{"compound": "HCHO* dissociation to CH2* and O* on Ir(111) with 1.9 preadsorbed methylcyclopentadienyl groups per nm²", "system": "surface cell area 1.61 nm²", "method": "harmonic transition-state theory on optB88-vdW//rev-vdW-DF2", "remark": "the same calculation in rev-vdW-DF2 missed its lab check on clean surfaces' barriers; any barrier to entering the layer is left out", "log10 of the reactive sticking coefficient at 300 °C, neglecting site blocking by the layer": -4.4}
{"compound": "a-In-Zn-O (cation ratio In:Zn = 1:3)", "system": "In atom (bonded to 6 O; to 5 O without the defect; 3.58 Å from the defect) at an O vacancy holding two H (charge 0; as two H on metals; the missing O was bonded to 3 In and 1 Zn; nearest metals In at 1.7 Å, Zn at 2.3 Å, In at 2.4 Å, In at 2.7 Å and In at 3.6 Å)", "method": "LAK on r2SCAN geometries", "remark": "such values missed their lab check, which had only other elements; a learned potential made the glass; the sign means little, as η is near 1", "¹¹⁵In quadrupolar coupling constant C_Q [MHz]": 226}
{"compound": "Ru(0001) with one fcc-bound H atom per top-layer Ru atom", "system": "N atom (in C8H22N2Si; bonded to 2 H, C and Si) of reacted SiH2(NHtBu)2 (turned into C8H23N2Si (with H from the slab, on Ru)), adsorbed at a surface density of 0.63 × 10¹⁴ per cm²", "method": "r2SCAN+rVV10", "remark": "other products may be lower", "N-H bond length (min) [Å]": 1.02, "longest N–H bond [Å]": 1.03, "r(N-C) [Å]": 1.54, "r(N-Si) [Å]": 1.93, "height h above the top non-H atom of the adsorbate-free slab [Å]": 3.2}
{"compound": "4H-SiC", "space_group": "P63mc", "system": "Si on C's site next to interstitial F, 4H polytype, charge 0, spin 1/2, on the hexagonal site of C, about Cs symmetry, nucleus: Si with 1 F at 1.90 Å and 4 Si at 2.18 to 2.24 Å, part of the defect and with the most spin", "method": "HSE06", "remark": "this charge is never the stable one", "spin density integrated over the atom's Voronoi cell [electrons]": 0.233, "site-projected net spin of s character (PAW sphere) [electrons]": 0.004, "p-orbital spin population in the atom's PAW sphere [electrons]": 0.101, "d contribution to the site's PAW-sphere spin magnetisation [electrons]": 0.031}
{"compound": "TeO2 (amorphous)", "system": "reaction Te-O + HF → Te-F + H-O of one molecule with one Te-O bond, for the bond with the lowest-energy transition state found", "method": "r2SCAN+rVV10", "remark": "barely checked against measurements; a learned potential made the glass; probably about 0.2 eV too low, to judge by coupled cluster on molecules; the molecule may have easier ways to react", "transition-state energy above the molecule's lowest state beside the bond [eV]": 0.55}
{"compound": "beta-gallium(III) oxide", "system": "Ca at the Ga position, charge +1, spin 1, on the Ga site with 6 O at a mean 2.00 Å, about C1 symmetry, nucleus: O with 2 Ga at 1.88 Å and 1 Ca at 2.24 Å, 3.45 Å from the atom with the most spin", "method": "HSE06", "p-orbital spin population in the atom's PAW sphere [electrons]": 0.479}
{"compound": "encounter complex in the gas-phase protolytic reaction of Al(CH3)2(NH2) with NH3 yielding Al(CH3)(NH2)2 and CH4", "system": "spin singlet", "method": "ωB97X-D3(BJ)", "length of the Al–C bond that is cleaved in the reaction [Å]": 1.97, "MBO of the Al–C bond that breaks in the reaction": 1.05, "length of the H–N bond that is cleaved in the reaction [Å]": 1.02, "MBO of the H–N bond that breaks in the reaction": 0.97, "Al-N bond distance (bond that forms during the reaction) [Å]": 2.08, "MBO of the Al–N bond that forms in the reaction": 0.47}
{"compound": "Rh(CH2CHCH2)(CO)2 adsorbed on Si-terminated MnP-structured RhSi(011) (b < a < c) precovered with 7.6 Cl nm⁻²", "system": "surface cell area 1.58 nm²", "method": "r2SCAN+rVV10//rev-vdW-DF2", "remark": "the same calculation in rev-vdW-DF2 missed its lab check on clean surfaces; the layer rearranges into a higher form than its reference, and a lower one may exist", "adsorption energy E_ads (negative = bound) [eV]": -1.47, "change in E_ads with respect to the pristine surface (positive = less strongly bound) [eV]": 1.68}
{"compound": "monoclinic hafnia", "system": "C at the O position next to Sn at the Hf position, O sublattice position coordinated by 3 Hf atoms, mean separation 2.08 Å, total spin magnetization 2 μB (charge state 0), 1 μB (charge state -1), metastable state of the -1 defect", "method": "HISS", "remark": "one charge is never the lowest (negative U); the spin is unsure; the host also self-traps holes; such barriers missed their lab check, and real ones can be far lower", "height of the crossing point above the initial-state minimum in the configuration coordinate diagram, hole capture at q = -1 [eV]": 2.00, "hole capture barrier from Marcus theory (initial charge state -1) [eV]": 1.63}
{"compound": "gallium(III) phosphide (GaP)", "system": "Pt at the Ga position, charge -2, spin 1/2, about Cs symmetry, nucleus: P with 4 Ga at 2.35 to 2.38 Å, 5.87 Å from the atom with the most spin, mean of 4 alike", "method": "r2SCAN on HSE06 geometries", "spin density integrated over the atom's Voronoi cell [electrons]": 0.024}
{"compound": "COOH* on F-precovered Rh(111), 9.9 F nm⁻²", "system": "surface cell area 1.01 nm²", "method": "optB88-vdW//rev-vdW-DF2", "remark": "the same calculation in rev-vdW-DF2 missed its lab check on clean surfaces", "formation energy referenced to gas-phase H2O, CH4 and H2 [eV]": 1.05, "change in E_ads with respect to the pristine surface (positive = less strongly bound) [eV]": -0.03}
{"compound": "bare (110)-oriented tantalum surface", "system": "C atom (bonded to 2 C and N, and to Ta of the surface) of intact adsorbed aniline, adsorbed at a surface density of 0.81 × 10¹⁴ per cm²", "method": "PBEsol ΔSCF on r2SCAN+rVV10 geometries", "remark": "its lab check passed, but had no case like this", "C 1s core-level binding energy (CLBE, Fermi-level reference, aligned to one measured peak) [eV]": 286.12}